the elementary step CH3C(CH2)N* → CH3C(CH)N* + H* at the Al/Ni-terminated (110) surface of NiAl was studied in RPBE//rev-vdW-DF2, where its activation barrier from the adsorbed reactant equals 0.76 eV.